DFT results

At the r2SCAN ΔSCF on r2SCAN+rVV10 geometries level, a surface Al atom (bonded to 5 O, and to N of the adsorbate; 1.9 Å below the adsorbate-free surface's top heavy atom) beside intact adsorbed MeNH2 on amorphous Al2O3 with 7.2 OH per nm² (coverage 0.90 per nm²) (remark: one small patch, and a learned potential made the glass; the surface is metastable, as it has a lower form) shows a core-level Al 2p3/2 binding-energy shift (relative to the substrate's own line) of 0.54 eV, an initial-state part of the Al 2p3/2 shift (relative to the substrate's own line) of 0.43 eV and a final-state (screening) part of the Al 2p3/2 shift (relative to the substrate's own line) of 0.11 eV.
At the PBEsol ΔSCF on r2SCAN+rVV10 geometries level, a surface Al atom (bonded to 6 Ni and 4 Al, and to Cl of the adsorbate; level with the adsorbate-free surface's top heavy atom) beside adsorbed atomic Cl on bare, unpassivated (110) NiAl (coverage 1.08 per nm²) (remark: its lab check passed, but had no case like this) shows a core-level Al 2p3/2 binding-energy shift (relative to the substrate's own line) of 0.44 eV.
At the r2SCAN ΔSCF on r2SCAN+rVV10 geometries level, a surface Al atom (bonded to 6 Ru and 3 Al, and to Cl of the adsorbate; level with the adsorbate-free surface's top heavy atom; one of 2 alike) beside reacted SiMe2Cl2 (split into C2H6Si (on Ru) and 2 × Cl (on Al and Ru)) on bare RuAl(110) (coverage 1.00 per nm²) (remark: its lab check passed, but had no case like this; other products may be lower) shows a core-level Al 2p3/2 binding-energy shift (relative to the substrate's own line) of 0.61 eV, an initial-state part of the Al 2p3/2 shift (relative to the substrate's own line) of 0.75 eV and a final-state (screening) part of the Al 2p3/2 shift (relative to the substrate's own line) of -0.14 eV.